Crystal & Symmetry & Case & Method & Mean nearest-neighbour (NN) spacing [angstrom] & Height difference between the highest and lowest nuclei in the film [angstrom] & Shortest interatomic distance [angstrom] \\
\hline
InAsF$_{6}$ & R-3, rhombohedral & (11-20) face, 7.6 Å thick film & r2SCAN meta-GGA & 1.867 & 6.376 & 1.718 \\